NaLiAg2I4 (I-4, #82)
functional: r2SCAN+rVV10
energy separation between the two highest valence bands: 0.00 eV

Ca2IrO4 (P-62m, #189)
functional: r2SCAN
minimum iridium–oxygen bond distance d_min: 2.00 Å
minimum calcium–oxygen bond distance d_min: 2.27 Å

SrMg2Rh (Cmcm)
functional: r2SCAN
bulk modulus B: 41 GPa

Na6Be8O11 (P-1)
functional: r2SCAN
single-crystal elastic constant C11: 113 GPa
single-crystal elastic constant C12: 44.1 GPa
single-crystal elastic constant C13: 50.9 GPa
single-crystal elastic constant C22: 182 GPa
single-crystal elastic constant C23: 42.7 GPa
single-crystal elastic constant C33: 154 GPa